{"formula": "Ca-substituted m-phase HfO2 (P21/c) with a Ca cation fraction of 3.12% and a compensating O-vacancy fraction of 1.56%", "case": "film constrained in plane to the (001) net of the polar phase, biaxially strained by 0%, own lowest-energy orientation, alloy modeled by one Hf31CaO63 SQS", "xc": "r2SCAN+rVV10", "lattice parameter β of the monoclinic cell [deg]": 98.7, "volume per cation site [Å³]": 34.17, "average in-plane stress (positive = tensile, negative = compressive) [GPa]": -0.9}